The (Mg(Zn) + Zn(Ga)) complex in InGaZnO4 (space group P2/m, No. 10) (Ga and Zn ordered in rows, charge -1, atom: Mg with 5 O at 1.94 to 2.12 Å, part of the defect) was studied in PBEsol ΔSCF on r2SCAN geometries (remark: such values missed their lab check, which had only other elements; the frozen core may make Mg's shifts 10 to 20% too large), where its ΔEB(Mg 2p) relative to Mg_Zn (q = 0) equals -0.53 eV.

the formation of [Pt(C3H4N2)(OH)(H2O)2]⁺ from [Pt(H2O)4]²⁺ and C3H3N2⁻ with release of H2O in aqueous solution (ligand, in any protonation state: pyrazole) was studied in ωB97M-V/SMD//B3LYP-D4 with 12 explicit outer waters plus a DLPNO-CCSD(T) correction found without them (remark: the same calculation in ωB97M-V/SMD missed its lab check; the method's mean absolute error on like measurements is 2.3 log units), where its decadic logarithm of the complexation constant at 25 °C equals 22.0.

Within rev-vdW-DF2 on r2SCAN+rVV10 geometries, a single N2 molecule on suspended graphene with a one-ring hexavacancy whose 6 edge carbons are substituted by oxygen (remark: r2SCAN+rVV10 missed its lab check on the few such cases measured; partly strain, at r2SCAN+rVV10's lattice constant) is found to have an ETS − E_sheet − E_gas for permeation of 0.16 eV and an activation energy for permeation from the physisorbed state of 0.292 eV.

Within r2SCAN+rVV10//rev-vdW-DF2, tetragonal ZrH2 (remark: not checked against measurements) is found to have an enthalpy of formation at 298 K from solid Zr and H2 gas at 1 bar (harmonic approximation) of -0.635 eV/atom.